[PET-MAD (a learned potential)] Σ3(112) grain boundary in Cu, second form, with S in hole 1 and C in hole 3: ΔE_seg per defect = -0.574 eV, grain boundary energy = 0.457 J/m2, excess volume ΔV/A = 0.814 angstrom
[PET-MAD (a learned potential)] Si hopping along O-Si⁴⁺-O at a Si(001)/SiO2 interface, model A (around 18: Si-O-Si 144° and 154°) at +0.7% strain: formation energy referenced to the atom in crystalline Si = 3.00 eV, diffusion barrier = 1.82 eV